DFT results

Compound	Symmetry	Functional	Result
RbOsH2Br8	P-1	HSE06	theoretical least direct gap 1.61 eV
YAu2Sb	I4/mmm	r2SCAN	mean Bader basin volume (Y) 14.7 Å³; mean Bader basin volume (Au) 23.8 Å³; mean Bader basin volume (Sb) 24.8 Å³
Ti4C2ON	P2/m	r2SCAN	nearest neighbours (Ti–C) 2.09 Å; nearest neighbours (Ti–N) 2.15 Å; nearest neighbours (Ti–O) 2.20 Å
Dy3Zn11	Immm	r2SCAN	nearest neighbours (Zn–Zn) 2.45 Å; nearest neighbours (Dy–Zn) 3.01 Å
ZnGe2Cl6	C2/c	r2SCAN+rVV10 shifted to the HSE06 gap	onset of direct absorption at 1 per μm 4.01 eV; theoretical onset above band gap 0.05 eV; onset of direct absorption at 10 per μm 4.22 eV; direct absorption at 589 nm 0.00 per μm; efficiency of an ideal solar cell 0.5 μm thick by direct absorption 0.0 %
suolunite (Ca2Si2O5(OH)2·H2O)	Fdd2	r2SCAN with spin–orbit coupling	valence spin splitting 0.00 meV; conduction spin splitting 0.00 meV
Sr4La2Sb3O2	I4/mmm	r2SCAN+rVV10	quadrupole coupling size (La) 89.6 MHz; highest NQR line (La) 19.2 MHz; field gradient Vzz (O) -0.90 ×10²¹ V/m²; field gradient's asymmetry (O) 0.00; quadrupole coupling size (O) 0.557 MHz; highest NQR line (O) 0.167 MHz
C9H8N4	P21	r2SCAN+rVV10	nearest neighbours (H–N) 1.02 Å; nearest neighbours (C–H) 1.08 Å; nearest neighbours (C–N) 1.30 Å
YPd3Au4	Immm	r2SCAN	absorption of a small sphere in water (400 to 700 nm) 16 μm²/μm³; absorption of a small sphere in water (700 to 1350 nm) 6.6 μm²/μm³
CsK2LiBr4	Cmcm	r2SCAN+rVV10	electron mass (along a) 0.39 m_e; electron mass (along c) 0.40 m_e; electron mass (along b) 0.40 m_e
Hf5CoRu4	P4/mmm	r2SCAN	magnetic moment 0.1 μB/atom
Sc5CS5	C2/m	r2SCAN	width of hyperbolic range 0.00 eV; mean interband ε2 from 800 to 2500 nm 1.7
Zn3SnS2F6	P-3m1	r2SCAN	mean Bader basin volume (Zn) 11.9 Å³; mean Bader basin volume (Sn) 9.4 Å³; mean Bader basin volume (S) 26.3 Å³; mean Bader basin volume (F) 13.9 Å³
Mn5Al2B2	Cmce	r2SCAN	formation energy -0.2 eV/atom
Ca4MgAu5	P4/mmm	r2SCAN	volume 22 Å³/atom
CsLiNpSe3	Cmcm	r2SCAN+rVV10	field gradient Vzz (Cs) 6.09 ×10²¹ V/m²; field gradient's asymmetry (Cs) 0.10; quadrupole coupling size (Cs) 0.505 MHz; highest NQR line (Cs) 0.108 MHz; field gradient Vzz (Li) 0.049 ×10²¹ V/m²; field gradient's asymmetry (Li) 0.86